{"formula": "C10H8Cl2CuI2N2", "sg": "P-1", "case": "+1.5% axial strain in the [100] direction", "xc": "HSE06+D3(BJ)", "remark": "doubtful", "m_e* [mₑ]": 2.96}
{"formula": "ZnGeSi2N4", "sg": "I-4", "xc": "PET-OMat-S (machine-learned potential)", "C11 [GPa]": 249.6, "C12 [GPa]": 109.0, "C13 [GPa]": 137.1, "C33 [GPa]": 196.6, "C44 [GPa]": -99.58}
{"formula": "Li3N", "sg": "P6/mmm", "case": "biaxially strained by +2% in the (0001) plane, cell otherwise fixed", "xc": "r²SCAN", "orientationally averaged electronic relative permittivity ε_r,∞": 5.128, "isotropically averaged refractive index n(λ → ∞)": 2.265, "measured": "unstrained Li3N (P6/mmm): refractive index = 2.12 (at 589 nm)"}
{"formula": "Ti2Mg5", "sg": "R-3m", "xc": "MACE-MPA-0 (machine-learned potential)", "volume [Å³/atom]": 20.9}
{"formula": "Mg2SnSiN4", "sg": "I-42m", "xc": "EV93", "m_e* [mₑ]": 0.26}
{"formula": "TiNbN2", "sg": "P4/mmm", "xc": "PBEsol", "near-Fermi-level density of states (DOS, window half-width ≈ 0.2 eV) [states/eV per atom]": 0.455, "average Fermi velocity [10⁵ m/s]": 8.023}
{"formula": "CuPt-ordered InGaP2", "sg": "R3m", "case": "R3m order with 50% unlike pairs", "xc": "PBEsol", "volume [Å³/atom]": 22.7}
{"formula": "VZnHgGa", "sg": "I4/mmm", "xc": "r²SCAN", "heat of formation [eV per atom]": 0.08}